First-principles data

[HISS] V_Ga-H complex near the interface of Al2O3 on As-terminated In0.5Ga0.5As(001), in the In0.5Ga0.5As, 5.4 Å away from interface 1 with Al2O3, top (001) face, arsenic termination (remark: one site in one model; a metastable level in HSE06; the same calculation in HSE06 missed its lab check): (-1/-2) charge transition level above the VBM of In0.5Ga0.5As = 0.47 eV